Calculated properties

Al on Si's site next to interstitial H in alpha-quartz SiO2 (P3221) (in its lowest form at each charge) was studied in HSEsol (remark: the supercell may bias an open shell's anisotropy; not checked against measurements), where its slope of the formation energy with tensile biaxial strain in the (001) plane (charge +1, Fermi level at the valence band top) equals -58 meV/%, its slope of the formation energy with tensile strain under uniaxial stress along [100] (charge +1, Fermi level at the valence band top, minimum over orientations) equals -52 meV/% and its slope of the formation energy with tensile strain under uniaxial stress along [100] (charge +1, Fermi level at the valence band top, maximum over orientations) equals 8 meV/%.
C on O's site next to Sn on In's site in bixbyite In2O3 (Ia-3) (in its lowest form at each charge) was studied in hybrid DFT (HSE06) (remark: the supercell may bias an open shell's anisotropy; not checked against measurements), where its slope of the formation energy with tensile biaxial strain in the (001) plane (charge 0, minimum over orientations) equals -57 meV/%, its slope of the formation energy with tensile biaxial strain in the (001) plane (charge 0, maximum over orientations) equals -4 meV/%, its slope of the formation energy with tensile strain under uniaxial stress along [110] (charge 0, minimum over orientations) equals -28 meV/% and its slope of the formation energy with tensile strain under uniaxial stress along [110] (charge 0, maximum over orientations) equals 3 meV/%.
Ti on Mg's site next to a vacancy of O in MgO (Fm-3m) (in its lowest form at each charge) was studied in DFT (r2SCAN) (remark: the supercell may bias an open shell's anisotropy; not checked against measurements), where its slope of the formation energy with tensile biaxial strain in the (001) plane (charge +1, Fermi level at the valence band top, minimum over orientations) equals -77 meV/%, its slope of the formation energy with tensile biaxial strain in the (001) plane (charge +1, Fermi level at the valence band top, maximum over orientations) equals -37 meV/%, its slope of the formation energy with tensile strain under uniaxial stress along [110] (charge +1, Fermi level at the valence band top, minimum over orientations) equals -37 meV/% and its slope of the formation energy with tensile strain under uniaxial stress along [110] (charge +1, Fermi level at the valence band top, maximum over orientations) equals -18 meV/%.
Within DD-r2SCAN, a scandium-on-hafnium substitution next to a fluorine-on-oxygen substitution (Sc_Hf–F_O) in monoclinic hafnium(IV) oxide (in its lowest form at each charge) (remark: the supercell may bias an open shell's anisotropy; not checked against measurements) is found to have a slope of the formation energy with tensile biaxial strain in the (001) plane (charge +1, Fermi level at the valence band top) of -6 meV/% and a slope of the formation energy with tensile strain under uniaxial stress along [100] (charge +1, Fermi level at the valence band top) of 12 meV/%.
A silicon-on-zirconium substitution next to a nitrogen-on-oxygen substitution (Si_Zr–N_O) in monoclinic zirconium(IV) oxide (in its lowest form at each charge) was studied in hybrid DFT (HSE06) (remark: the supercell may bias an open shell's anisotropy; not checked against measurements), where its slope of the formation energy with tensile biaxial strain in the (001) plane (charge +2, Fermi level at the valence band top) equals 70 meV/% and its slope of the formation energy with tensile strain under uniaxial stress along [100] (charge +2, Fermi level at the valence band top) equals 61 meV/%.
Within DD-r2SCAN, a zinc-on-aluminum substitution next to a magnesium-on-aluminum substitution (Zn_Al–Mg_Al) in sapphire (aluminum(III) oxide) (in its lowest form at each charge) (remark: the supercell may bias an open shell's anisotropy; not checked against measurements) is found to have a slope of the formation energy with tensile biaxial strain in the (001) plane (charge -1, Fermi level at the valence band top) of -381 meV/%, a slope of the formation energy with tensile strain under uniaxial stress along [100] (charge -1, Fermi level at the valence band top, minimum over orientations) of -145 meV/% and a slope of the formation energy with tensile strain under uniaxial stress along [100] (charge -1, Fermi level at the valence band top, maximum over orientations) of -123 meV/%.
Na on Cu's site next to interstitial H in Cu2O (Pn-3m) (in its lowest form at each charge) was studied in hybrid DFT (HSE06) (remark: the supercell may bias an open shell's anisotropy; not checked against measurements), where its slope of the formation energy with tensile biaxial strain in the (001) plane (charge 0, minimum over orientations) equals -36 meV/%, its slope of the formation energy with tensile biaxial strain in the (001) plane (charge 0, maximum over orientations) equals 8 meV/%, its slope of the formation energy with tensile strain under uniaxial stress along [110] (charge 0, minimum over orientations) equals -22 meV/% and its slope of the formation energy with tensile strain under uniaxial stress along [110] (charge 0, maximum over orientations) equals 18 meV/%.
A gallium-on-germanium substitution next to an aluminum-on-germanium substitution (Ga_Ge–Al_Ge) in tetragonal germanium(IV) oxide (in its lowest form at each charge) was studied in hybrid DFT (HSE06) (remark: the supercell may bias an open shell's anisotropy; not checked against measurements), where its slope of the formation energy with tensile biaxial strain in the (001) plane (charge 0) equals -68 meV/% and its slope of the formation energy with tensile strain under uniaxial stress along [100] (charge 0) equals -19 meV/%.
Within DFT (r2SCAN), a missing aluminum atom next to a nitrogen-on-oxygen substitution (v_Al–N_O) in rhombohedral lanthanum aluminium oxide (in its lowest form at each charge) (remark: rough, as the host's stress is far from linear; the pair may not be bound; the supercell may bias an open shell's anisotropy; not checked against measurements) is found to have a slope of the formation energy with tensile biaxial strain in the (001) plane (charge -3, Fermi level at the valence band top) of -225 meV/%, a slope of the formation energy with tensile strain under uniaxial stress along [100] (charge -3, Fermi level at the valence band top, minimum over orientations) of -61 meV/% and a slope of the formation energy with tensile strain under uniaxial stress along [100] (charge -3, Fermi level at the valence band top, maximum over orientations) of -33 meV/%.
Mg on Si's site next to P on Si's site in beta-Si3N4 (P63/m) (in its lowest form at each charge) was studied in DFT (r2SCAN) (remark: the supercell may bias an open shell's anisotropy; not checked against measurements), where its slope of the formation energy with tensile biaxial strain in the (001) plane (charge 0) equals -160 meV/%, its slope of the formation energy with tensile strain under uniaxial stress along [100] (charge 0, minimum over orientations) equals -76 meV/% and its slope of the formation energy with tensile strain under uniaxial stress along [100] (charge 0, maximum over orientations) equals -15 meV/%.
N on O's site next to Y on Hf's site in HfZrO4 (Pc) (an ordered alloy, in its lowest form at each charge) was studied in hybrid DFT (HSE06) (remark: the supercell may bias an open shell's anisotropy; not checked against measurements), where its slope of the formation energy with tensile biaxial strain in the (001) plane (charge +3, Fermi level at the valence band top) equals -272 meV/% and its slope of the formation energy with tensile strain under uniaxial stress along [100] (charge +3, Fermi level at the valence band top) equals -132 meV/%.